First-principles data

| Formula | Space group | Functional | Reflectivity (450 nm) [%] | Reflectivity (550 nm) [%] | Reflectivity (633 nm) [%] | Reflectivity (650 nm) [%] |
|---|---|---|---|---|---|---|
| GaCu8 | #139 | r2SCAN | 55 | 67 | 84 | 86 |
| Tb3Ni6Al2 | Im-3m | r2SCAN | 51 | 65 | 71 | 69 |
| AgPt2RhSc4 | #166 | r2SCAN | 22 | 49 | 54 | 56 |
| Ir3Hf2Mg2 | #166 | r2SCAN | 37 | 50 | 52 | 52 |
| SnCuSm | #186 | r2SCAN | 46 | 54 | 58 | 58 |
| Rh2CaSi | #194 | r2SCAN | 56 | 62 | 60 | 60 |
| CuZnAl | Pnma | r2SCAN | 59 | 61 | 70 | 71 |
| IrCaSi3 | #107 | r2SCAN | 51 | 55 | 60 | 61 |